Computed values

DFT (PBE) gives monoclinic NbAs2 in C2/m, No. 12 (initial space group C2/m) a minimum pair distance r_min around Nb sites of 2.679 Å.
DFT (PBE) predicts that HfNbO4 in P21/c has a minimum pair distance r_min around Nb sites of 2.047 Å.